Calculated properties

At the PBEsol level, the band of the antisymmetric Si-H stretch of SiH2 bonded to Cl and Si (one mode per cell) at the reacting site after the step SiH2Cl2(g) → SiH2Cl* + Cl* (at two bonded surface atoms (bare Si and bare Si)) on otherwise hydrogen-terminated Si(110) surface (cell area 1.3 nm²) (remark: not checked against measurements; the product may have lower forms) shows an IR intensity per cell with the field normal to the surface of 0.9 km/mol. According to rev-vdW-DF2, the band of the C-C stretch of CH bonded to two C and Ru (mixed with the bend of CH bonded to two C and Ru; the lower in wavenumber of 2 such; 2 modes per cell) at the reacting site after the step O-H* + Ru(EtCp)(dmpd) → O-Ru(EtCp)* + Hdmpd (dmpd = 2,4-dimethylpentadienyl) on α-cristobalite SiO₂(101) slab bearing 4.9 single silanols (≡Si-OH) per square nanometer of surface (cell area 1.6 nm²) (remark: not checked against measurements; the product may have lower forms) has an IR intensity per cell with the field normal to the surface of 1.2 km/mol.